Simulation summary

Compound, Space group, Case, Theory, Remark, Result
Mo3 S2 Te6 W1, Imm2, "neutral Te antisite on the Mo site (Te_Mo) (next to 6 Te), 24-atom cell, from the pure elements", r2SCAN+rVV10, -, E_form 3.47 eV
zirconium gallium silicide Zr4GaSi, P4/mcc, "(101) surface plane, 6.2 Å film", SevenNet-0 (machine-learned potential), -, surface energy γ 1.69 J/m2
Ca7Sn2GeN2, Cmmm, "neutral Sn-on-Ca antisite (site 1 of 4), 24-atom cell, from the pure elements", MS1, doubtful: it includes the strain energy of another functional's geometry, E_form 1.33 eV
Ca-Ni-Cu-Al compound Ca3Ni6Cu2Al, C2/m, "neutral missing Cu atom (v_Cu), 36-atom cell, from the pure elements", PBEsol, -, E_form 1.20 eV